First-principles data

compound, system, method, remark, result
amorphous Y2Si2O7, "reaction Y-O + NH3 → Y-NH2 + H-O of one molecule with one Y-O bond, at one 2.39 Å bond picked for a low transition state, with the attacked Y bonded to 8 O, and the leaving O to 1 Si and 2 Y at angles of 92° and 112° to the bond", rev-vdW-DF2 on r2SCAN+rVV10 geometries, not checked against measurements; a learned potential made the glass; other bonds change too; the search is unsure in glasses with a metal, energy of the molecule beside the bond before it reacts (relative to the free gas and the empty glass) -0.16 eV
surface reaction Al(CH3CH(CH2)CH3)(CH2CHCH2)(ads) → Al(CH2CHCH2)(ads) + CH3CH(CH2)CH3(ads) on the Al termination of NiAl(100), -, rev-vdW-DF2, this method missed its lab check, activation barrier from the adsorbed reactant 1.01 eV